Q: What does r²SCAN+rVV10 give for a 5-atom Sb cluster adsorbed on H-passivated Si(100)-2×1, one H bonded to every dimer atom (putative global minimum, unreacted with the surface) (remark: this method missed its lab check)?
A: The binding energy per atom against free atoms (positive if bound) is 2.24 eV.